rev-vdW-DF2 predicts that NH2 adsorbed on Ru/Si-terminated CsCl-type RuSi(110) (0.97 nm² cell) (remark: not checked against measurements; the surface itself rearranges) has an adlayer formation energy per adsorbate at 16.5/nm², with gaseous NH3 and H2 as reference states of 0.52 eV.

r2SCAN+rVV10//rev-vdW-DF2 predicts that an adlayer of RhCp on Rh(111) (1.57 nm² cell) (remark: not checked against measurements; lies above a mixture of thinner and denser layers in rev-vdW-DF2; the slab's lower magnetic state isn't used) has an adsorbate formation energy averaged over the layer, 1.3 nm⁻², with chemical potentials set by Rh(s), CH4(g) and H2(g) of 5.65 eV and an adsorbate formation energy averaged over the layer, 5.1 nm⁻², with chemical potentials set by Rh(s), CH4(g) and H2(g) of 6.31 eV.

optB88-vdW//rev-vdW-DF2 predicts that the CH3O* adlayer on Si–Ti-terminated C54-TiSi2(131) (cell axes a < b < c) (1.11 nm² cell) (remark: not checked against measurements; the surface itself rearranges; at best metastable in rev-vdW-DF2; may be far too high, as forms that rebuild the surface were set aside) has an E_f/adsorbate (mean) at 12.7 per nm², gas references CH4, H2O and H2 of 0.57 eV and an E_f/adsorbate (mean) at 13.6 per nm², gas references CH4, H2O and H2 of 0.79 eV.

rev-vdW-DF2 predicts that (CH3)3CN/Mo(111) (1.55 nm² cell) (remark: not checked against measurements) has an E_f/adsorbate (mean) at 4.5 per nm², gas references CH4, NH3 and H2 of 2.17 eV.

r2SCAN+rVV10//rev-vdW-DF2 gives adsorbed layer of O atoms on Si-terminated tetragonal WSi2(112) (1.24 nm² cell) (remark: not checked against measurements; the surface itself rearranges; lies above a mixture of thinner and denser layers in rev-vdW-DF2) an average formation energy per adsorbed species at 7.2 per square nanometre, relative to O2 in the gas phase of -3.64 eV and an average formation energy per adsorbed species at 9.6 per square nanometre, relative to O2 in the gas phase of -3.82 eV.

rev-vdW-DF2 predicts that SiH* on Si-terminated IrSi(011) (axis setting b < a < c) (1.57 nm² cell) (remark: not checked against measurements; at best metastable in rev-vdW-DF2) has an adlayer formation energy per adsorbate at 5.1/nm², with gaseous SiH4 and H2 as reference states of -1.17 eV and an adlayer formation energy per adsorbate at 10.2/nm², with gaseous SiH4 and H2 as reference states of -0.68 eV.

rev-vdW-DF2 predicts that Al/Sc-terminated Al3Sc(111) with an adlayer of O atoms (1.16 nm² cell) (remark: not checked against measurements; may be far too high, as forms that rebuild the surface were set aside) has an average formation energy per adsorbed species at 14.6 per square nanometre, relative to O2 in the gas phase of -4.77 eV.

r2SCAN+rVV10//rev-vdW-DF2 gives I-covered Ni(111) surface (atomic I adlayer) (0.85 nm² cell) (remark: not checked against measurements) an average formation energy per adsorbed species at 1.2 per square nanometre, relative to I2 in the gas phase of -2.36 eV, an average formation energy per adsorbed species at 2.4 per square nanometre, relative to I2 in the gas phase of -2.38 eV, an average formation energy per adsorbed species at 3.5 per square nanometre, relative to I2 in the gas phase of -2.39 eV, an average formation energy per adsorbed species at 4.7 per square nanometre, relative to I2 in the gas phase of -2.40 eV, an average formation energy per adsorbed species at 5.9 per square nanometre, relative to I2 in the gas phase of -2.15 eV and an average formation energy per adsorbed species at 7.1 per square nanometre, relative to I2 in the gas phase of -1.90 eV.

RPBE//rev-vdW-DF2 gives CN adlayer on the Si-terminated TaSi2 (10-12) facet (1.53 nm² cell) (remark: not checked against measurements; the surface itself rearranges; at best metastable in rev-vdW-DF2) an E_f/adsorbate (mean) at 9.2 per nm², gas references CH4, NH3 and H2 of 2.96 eV.

rev-vdW-DF2 gives iodine adatom layer on the aluminum-terminated Ni2Al3(10-11) surface (1.21 nm² cell) (remark: not checked against measurements) an average formation energy per adsorbed species at 5.8 per square nanometre, relative to I2 in the gas phase of -1.92 eV, an average formation energy per adsorbed species at 6.6 per square nanometre, relative to I2 in the gas phase of -1.78 eV and an average formation energy per adsorbed species at 7.4 per square nanometre, relative to I2 in the gas phase of -1.71 eV.

optB88-vdW//rev-vdW-DF2 gives CH2CHCH2 adlayer on the Si-terminated CoSi2 (111) facet (1.12 nm² cell) (remark: not checked against measurements; the surface itself rearranges; the thin slab's top layer has slid) an adlayer formation energy per adsorbate at 4.5/nm², with gaseous CH4 and H2 as reference states of 2.65 eV, an adlayer formation energy per adsorbate at 5.4/nm², with gaseous CH4 and H2 as reference states of 2.72 eV, an adlayer formation energy per adsorbate at 6.3/nm², with gaseous CH4 and H2 as reference states of 2.76 eV and an adlayer formation energy per adsorbate at 8.1/nm², with gaseous CH4 and H2 as reference states of 2.88 eV.

r2SCAN+rVV10//rev-vdW-DF2 predicts that an adlayer of CH on Si-terminated TiSi(210) (axes b < c < a) (0.97 nm² cell) (remark: not checked against measurements) has an adlayer formation energy per adsorbate at 1.0/nm², with gaseous CH4 and H2 as reference states of 1.28 eV, an adlayer formation energy per adsorbate at 4.1/nm², with gaseous CH4 and H2 as reference states of 1.35 eV, an adlayer formation energy per adsorbate at 6.2/nm², with gaseous CH4 and H2 as reference states of 1.45 eV, an adlayer formation energy per adsorbate at 8.2/nm², with gaseous CH4 and H2 as reference states of 1.53 eV, an adlayer formation energy per adsorbate at 10.3/nm², with gaseous CH4 and H2 as reference states of 1.60 eV and an adlayer formation energy per adsorbate at 12.3/nm², with gaseous CH4 and H2 as reference states of 1.71 eV.

optB88-vdW//rev-vdW-DF2 predicts that OH adlayer on the Si-terminated NiSi2 (111) facet (1.15 nm² cell) (remark: not checked against measurements; the surface itself rearranges; may be far too high, as forms that rebuild the surface were set aside) has an adlayer formation energy per adsorbate at 13.0/nm², with gaseous H2O and H2 as reference states of -1.08 eV and an adlayer formation energy per adsorbate at 15.6/nm², with gaseous H2O and H2 as reference states of -0.99 eV.

RPBE//rev-vdW-DF2 predicts that an adlayer of Cp on Cu(111) (1.41 nm² cell) (remark: not checked against measurements) has an adlayer formation energy per adsorbate at 0.7/nm², with gaseous CH4 and H2 as reference states of 6.93 eV, an adlayer formation energy per adsorbate at 1.4/nm², with gaseous CH4 and H2 as reference states of 6.99 eV, an adlayer formation energy per adsorbate at 2.1/nm², with gaseous CH4 and H2 as reference states of 7.03 eV, an adlayer formation energy per adsorbate at 2.8/nm², with gaseous CH4 and H2 as reference states of 7.16 eV, an adlayer formation energy per adsorbate at 3.5/nm², with gaseous CH4 and H2 as reference states of 7.53 eV and an adlayer formation energy per adsorbate at 4.3/nm², with gaseous CH4 and H2 as reference states of 7.77 eV.

optB88-vdW//rev-vdW-DF2 gives Al/Ni-terminated NiAl(110) with an adlayer of O atoms (0.94 nm² cell) (remark: not checked against measurements; lies above a mixture of thinner and denser layers in rev-vdW-DF2) an average formation energy per adsorbed species at 6.4 per square nanometre, relative to O2 in the gas phase of -3.64 eV.

rev-vdW-DF2 predicts that N(CH3)2* on Si/Ti-terminated Ti5Si3(0001) (1.44 nm² cell) (remark: not checked against measurements; a forced packing, past saturation) has an E_f/adsorbate (mean) at 6.3 per nm², gas references CH4, NH3 and H2 of 1.51 eV.

optB88-vdW//rev-vdW-DF2 gives an adlayer of MeCp on Ir(211) (1.09 nm² cell) (remark: not checked against measurements; a forced packing, past saturation) an adlayer formation energy per adsorbate at 3.7/nm², with gaseous CH4 and H2 as reference states of 4.82 eV.

optB88-vdW//rev-vdW-DF2 predicts that B-covered Ru(10-11) surface (atomic B adlayer) (0.93 nm² cell) has an adlayer formation energy per adsorbate at 1.1/nm², with gaseous BH3 and H2 as reference states of -2.01 eV, an adlayer formation energy per adsorbate at 4.3/nm², with gaseous BH3 and H2 as reference states of -1.82 eV, an adlayer formation energy per adsorbate at 7.6/nm², with gaseous BH3 and H2 as reference states of -1.60 eV, an adlayer formation energy per adsorbate at 11.9/nm², with gaseous BH3 and H2 as reference states of -1.40 eV, an adlayer formation energy per adsorbate at 15.1/nm², with gaseous BH3 and H2 as reference states of -1.31 eV and an adlayer formation energy per adsorbate at 17.3/nm², with gaseous BH3 and H2 as reference states of -1.29 eV.

r2SCAN+rVV10//rev-vdW-DF2 predicts that an adlayer of P atoms on Mo/Si-terminated t-MoSi2(110) (1.25 nm² cell) (remark: not checked against measurements) has an adlayer formation energy per adsorbate at 14.4/nm², with gaseous PH3 and H2 as reference states of -0.51 eV and an adlayer formation energy per adsorbate at 15.2/nm², with gaseous PH3 and H2 as reference states of -0.44 eV.

optB88-vdW//rev-vdW-DF2 gives the (001) facet of θ-CuAl2, Al-terminated, with adsorbed Al(CH3) (1.46 nm² cell) (remark: not checked against measurements) an adsorbate formation energy averaged over the layer, 0.7 nm⁻², with chemical potentials set by Al(s), CH4(g) and H2(g) of 0.35 eV and an adsorbate formation energy averaged over the layer, 9.6 nm⁻², with chemical potentials set by Al(s), CH4(g) and H2(g) of 0.36 eV.

RPBE//rev-vdW-DF2 predicts that SiH3/W(110) (1.14 nm² cell) (remark: at best metastable in rev-vdW-DF2) has an adlayer formation energy per adsorbate at 5.3/nm², with gaseous SiH4 and H2 as reference states of -1.77 eV, an adlayer formation energy per adsorbate at 6.1/nm², with gaseous SiH4 and H2 as reference states of -1.54 eV and an adlayer formation energy per adsorbate at 7.0/nm², with gaseous SiH4 and H2 as reference states of -1.15 eV.

RPBE//rev-vdW-DF2 predicts that an ε-TaN(10-11) slab with a layer of F adatoms on its N-terminated surface (1.12 nm² cell) (remark: not checked against measurements) has an average formation energy per adsorbed species at 0.9 per square nanometre, relative to F2 in the gas phase of -4.86 eV, an average formation energy per adsorbed species at 3.6 per square nanometre, relative to F2 in the gas phase of -4.84 eV, an average formation energy per adsorbed species at 7.1 per square nanometre, relative to F2 in the gas phase of -4.41 eV, an average formation energy per adsorbed species at 10.7 per square nanometre, relative to F2 in the gas phase of -4.02 eV and an average formation energy per adsorbed species at 12.5 per square nanometre, relative to F2 in the gas phase of -3.79 eV.

r2SCAN+rVV10//rev-vdW-DF2 predicts that NH2* on Ni/Si-terminated NiSi(111) (1.16 nm² cell) (remark: not checked against measurements; the surface itself rearranges; at best metastable in rev-vdW-DF2) has an adlayer formation energy per adsorbate at 13.8/nm², with gaseous NH3 and H2 as reference states of -0.38 eV.

optB88-vdW//rev-vdW-DF2 predicts that an adlayer of Cp on Sc/Si-terminated ScSi(010) (axes c < a < b) (1.6 nm² cell) (remark: not checked against measurements) has an adlayer formation energy per adsorbate at 0.6/nm², with gaseous CH4 and H2 as reference states of 3.87 eV, an adlayer formation energy per adsorbate at 1.9/nm², with gaseous CH4 and H2 as reference states of 3.89 eV, an adlayer formation energy per adsorbate at 2.5/nm², with gaseous CH4 and H2 as reference states of 3.89 eV, an adlayer formation energy per adsorbate at 3.1/nm², with gaseous CH4 and H2 as reference states of 4.05 eV, an adlayer formation energy per adsorbate at 3.8/nm², with gaseous CH4 and H2 as reference states of 4.29 eV and an adlayer formation energy per adsorbate at 4.4/nm², with gaseous CH4 and H2 as reference states of 4.41 eV.

RPBE//rev-vdW-DF2 gives an atomic phosphorus overlayer on the molybdenum/nitrogen-terminated (001) facet of beta-phase Mo2N (1.08 nm² cell) (remark: not checked against measurements) an adlayer formation energy per adsorbate at 0.9/nm², with gaseous PH3 and H2 as reference states of -2.02 eV, an adlayer formation energy per adsorbate at 3.7/nm², with gaseous PH3 and H2 as reference states of -1.77 eV, an adlayer formation energy per adsorbate at 5.6/nm², with gaseous PH3 and H2 as reference states of -1.52 eV, an adlayer formation energy per adsorbate at 9.3/nm², with gaseous PH3 and H2 as reference states of -0.84 eV, an adlayer formation energy per adsorbate at 13.0/nm², with gaseous PH3 and H2 as reference states of -0.50 eV and an adlayer formation energy per adsorbate at 16.7/nm², with gaseous PH3 and H2 as reference states of -0.26 eV.

rev-vdW-DF2 gives CH3O* on Al/Ir-terminated IrAl(110) (1.02 nm² cell) (remark: not checked against measurements; the surface itself rearranges) an E_f/adsorbate (mean) at 6.8 per nm², gas references CH4, H2O and H2 of 0.42 eV, an E_f/adsorbate (mean) at 7.8 per nm², gas references CH4, H2O and H2 of 0.47 eV, an E_f/adsorbate (mean) at 8.8 per nm², gas references CH4, H2O and H2 of 0.48 eV, an E_f/adsorbate (mean) at 9.8 per nm², gas references CH4, H2O and H2 of 0.61 eV and an E_f/adsorbate (mean) at 11.7 per nm², gas references CH4, H2O and H2 of 0.80 eV.

rev-vdW-DF2 predicts that an adlayer of MeCp on Si-terminated ZrSi2(021) (axes c < a < b) (1.53 nm² cell) (remark: not checked against measurements) has an adlayer formation energy per adsorbate at 0.7/nm², with gaseous CH4 and H2 as reference states of 5.38 eV, an adlayer formation energy per adsorbate at 1.3/nm², with gaseous CH4 and H2 as reference states of 5.39 eV, an adlayer formation energy per adsorbate at 2.0/nm², with gaseous CH4 and H2 as reference states of 5.56 eV, an adlayer formation energy per adsorbate at 2.6/nm², with gaseous CH4 and H2 as reference states of 5.70 eV, an adlayer formation energy per adsorbate at 3.3/nm², with gaseous CH4 and H2 as reference states of 5.78 eV and an adlayer formation energy per adsorbate at 3.9/nm², with gaseous CH4 and H2 as reference states of 5.99 eV.

r2SCAN+rVV10//rev-vdW-DF2 predicts that an adlayer of CH3C on Hf/N-terminated HfN(100) (1.03 nm² cell) (remark: not checked against measurements; the program warned about an electronic state) has an adlayer formation energy per adsorbate at 1.0/nm², with gaseous CH4 and H2 as reference states of 2.80 eV, an adlayer formation energy per adsorbate at 1.9/nm², with gaseous CH4 and H2 as reference states of 2.78 eV, an adlayer formation energy per adsorbate at 2.9/nm², with gaseous CH4 and H2 as reference states of 2.77 eV, an adlayer formation energy per adsorbate at 3.9/nm², with gaseous CH4 and H2 as reference states of 2.73 eV, an adlayer formation energy per adsorbate at 4.9/nm², with gaseous CH4 and H2 as reference states of 2.79 eV and an adlayer formation energy per adsorbate at 5.8/nm², with gaseous CH4 and H2 as reference states of 2.82 eV.

rev-vdW-DF2 gives hydrogen adatom layer on the aluminum-terminated Al3Ta(110) surface (1.4 nm² cell) (remark: not checked against measurements) an average formation energy per adsorbed species at 0.7 per square nanometre, relative to H2 in the gas phase of 0.06 eV, an average formation energy per adsorbed species at 6.5 per square nanometre, relative to H2 in the gas phase of -0.13 eV, an average formation energy per adsorbed species at 8.6 per square nanometre, relative to H2 in the gas phase of -0.14 eV, an average formation energy per adsorbed species at 10.8 per square nanometre, relative to H2 in the gas phase of -0.14 eV and an average formation energy per adsorbed species at 12.9 per square nanometre, relative to H2 in the gas phase of -0.14 eV.

rev-vdW-DF2 predicts that CN adlayer on the Si-terminated NbSi2 (10-12) facet (1.53 nm² cell) (remark: not checked against measurements; the surface itself rearranges) has an E_f/adsorbate (mean) at 10.4 per nm², gas references CH4, NH3 and H2 of 2.40 eV.

optB88-vdW//rev-vdW-DF2 gives an adlayer of CH2CHCH2 on Si-terminated PtSi(011) (axes b < a < c) (1.58 nm² cell) (remark: not checked against measurements) an adlayer formation energy per adsorbate at 6.3/nm², with gaseous CH4 and H2 as reference states of 2.44 eV.

r2SCAN+rVV10//rev-vdW-DF2 gives an adlayer of atomic Rh on Al/Rh-terminated RhAl(110) (1.01 nm² cell) (remark: not checked against measurements) an average formation energy per adsorbed species at 1.0 per square nanometre, referred to solid rhodium of 1.07 eV and an average formation energy per adsorbed species at 15.8 per square nanometre, referred to solid rhodium of 0.24 eV.